hybrid DFT (HSE06) predicts that ZrTiSe4 (P2/m) has a calculated bandgap of 0.41 eV. DFT (r2SCAN) gives CsAu (Cmcm) an electron effective mass me* along the c direction of 0.25 m_0, an effective mass of electrons along the crystallographic b axis of 0.25 m_0 and a me* along a of 0.40 m_0. DFT (r2SCAN) predicts that Sc2PtAuGe2 (P3m1) (remark: metallic, and in good metals electrons carry most of the heat) has an electronic thermal conductivity from the Wiedemann–Franz law at room temperature of 29 W/m-K, a B/G ratio of 2.46, a longitudinal wave speed cL of 4.48 km/s, a shear wave velocity of 2.30 km/s, an average sound speed v_avg of 2.58 km/s, a Debye temperature of 292 K and a κL,min of 0.73 W/m-K. DFT (r2SCAN) predicts that TaNb6Au (Amm2) has an elastic stiffness constant C11 of 282 GPa, an elastic stiffness constant C12 of 145 GPa, an elastic stiffness constant C13 of 146 GPa, an elastic stiffness constant C22 of 243 GPa, an elastic stiffness constant C23 of 161 GPa and an elastic stiffness constant C33 of 245 GPa. DFT (r2SCAN) gives ScMgCu4Al2 (P4/mmm) a heat of formation of -0.29 eV per atom. r²SCAN+rVV10 gives Hg3InAsSCl4 (P6_3mc) a shortest In–Cl distance of 2.36 Å, a shortest Hg–S distance of 2.43 Å and a shortest Hg–As distance of 2.48 Å. r²SCAN shifted to the HSE06 gap predicts that BaHoIO6 (P312) has an ordinary refractive index at 589 nm of 1.81 and a refractive index along the c axis at 589 nm of 1.76. DFT (r2SCAN) gives ScNi4Sn (F-43m) a Sn 5p orbital occupancy per atom of 3.1 and an occupied Sn 5p band center relative to the Fermi level of -4.24 eV. r²SCAN+rVV10 predicts that AgSn2Se3S (R-3m) has a reflectivity at 450 nm of 30 %, a reflectivity at 550 nm of 28 %, a reflectivity at 633 nm of 27 % and a reflectivity at 650 nm of 27 %. DFT (r2SCAN) gives RbIn(SO4)2 (C2/m) a calculated direct gap Eg^dir of 4.92 eV. r²SCAN+rVV10 predicts that C4H14CuK2N6O8 (P21/c) has a valence-band separation Ev1 − Ev2 within the VBM spin channel of 0.00 eV and a splitting between the highest spin-up and highest spin-down valence states of 0.82 eV. DFT (r2SCAN) gives HfPdAu (I4mm) an unscreened free-carrier plasma energy ħω_p of 4.58 eV, a lowest unscreened intraband plasma energy over electric-field directions of 4.02 eV, a lowest volume plasmon energy Ep of 11.78 eV, an interband absorption onset energy of 0.58 eV, a solar absorptance of an opaque sample of 56 % and a luminous transmittance T_lum for a 10 nm thin film of 33 %. r²SCAN+rVV10 gives K3Tl2Br5 (C2/m) a DOS-weighted average of E − E_VBM over occupied Br 4p states of -1.14 eV. r²SCAN+rVV10 gives C20H28CuN10O8 (P-1) a shortest C–H distance of 1.08 Å, a shortest O–N distance of 1.25 Å, a shortest C–N distance of 1.33 Å, a shortest C–O distance of 1.41 Å and a shortest Cu–N distance of 1.99 Å. r²SCAN+rVV10 gives Tl2Nb3Br9 (C2/m) a principal EFG component Vzz at the Tl site of 8.60 ×10²¹ V/m² and a (Vxx − Vyy)/Vzz at the Tl site of 0.74. DFT (r2SCAN) predicts that Y5AgSn3 (P6_3/mcm) has an average Bader volume of Y of 18.1 Å^3, an average Bader volume of Ag of 27.0 Å^3 and an average Bader volume of Sn of 41.5 Å^3.